molybdenum (Mo) (Im3̄m), freestanding 0.94-nm-diameter nanowire oriented along the [111] direction, 12 atoms per repeat / PBEsol + non-self-consistent spin-orbit coupling on rescaled r²SCAN geometries (remark: functionals differ widely on its moments) / density of states at the Fermi level: 1.25 states/(eV atom)
RuAl (Pm-3m), antisite disorder, long-range order parameter 0.75, where 1 is ordered and 0 random / LDA on PBEsol geometries (remark: run without spin, though such a defect may be magnetic) / density of states at the Fermi level: 0.61 states/(eV atom) / energy above the perfect crystal: 0.132 eV/atom
tungsten disilicide (WSi₂) (I4/mmm), random distribution of interstitial carbon, 12.2 per 100 lattice sites / PBEsol (remark: the interstitials may not be on their most stable site; a cell changed shape, which a film might not allow) / density of states at the Fermi level: 0.23 states/(eV atom)
WC (P-6m2), free-standing 1.19 nm diameter [10-10] nanowire, 54 atoms per repeat, as W27C27 / r2SCAN (remark: magnetic here, unlike the bulk, perhaps spuriously) / density of states at the Fermi level: 0.263 states/(eV atom)
rhodium aluminide (RhAl) (Pm3̄m), copper atoms randomly occupying aluminum lattice sites, 11.8 per 100 lattice sites, or 24% of the Al sites / PBEsol / density of states at the Fermi level: 0.34 states/(eV atom)
dimolybdenum nitride (Mo₂N) (I4₁/amd), chlorine atoms randomly occupying nitrogen lattice sites, 3.1 per 100 lattice sites, or 9% of the N sites / r²SCAN on PBEsol geometries (remark: the perfect host distorts too; even the perfect host changes shape in PBEsol, so it may not keep this structure; not fully relaxed) / density of states at the Fermi level: 0.57 states/(eV atom)
ruthenium monosilicide (RuSi) (Pm3̄m), free-standing (110) slab, 0.21 nm thick,, 1 atomic layer / PBEsol on rescaled r²SCAN geometries / density of states at the Fermi level: 1.14 states/(eV atom)
Os (P63/mmc), free-standing 0.71 nm thick (10-10) film, 6 atomic layers, both faces Os-terminated and cut 0.79 Å above the next layer / RPBE on rescaled r²SCAN geometries (remark: functionals differ widely on its moments) / density of states at the Fermi level: 1.45 states/(eV atom)